Simulation summary

Si dangling bond (backed by three N) with the Si replaced by Sb, near the interface of Si<sub>3</sub>N<sub>4</sub> on the polar faces of GaN, 1.0 Å from the N-face GaN (000-1) interface (interface 2) into the amorphous Si<sub>3</sub>N<sub>4</sub> by HISS (remark: one site in one model; shallow levels aren't counted) → charge state stable throughout the band gap of GaN 0.00 e